Simulation summary

ordered Mg₀.₂₅Cd₀.₇₅Se₀.₂₅Te₀.₂₅S₀.₅ (#38) by DFT-HSE06 => mean interatomic distance between sulfur and its 4 nearest neighbouring atoms 2.556 Å
Ag₂HgGeS₂Se₂ (#5) by DFT-r2SCAN => mean interatomic distance between sulfur and its 4 nearest neighbouring atoms 2.477 Å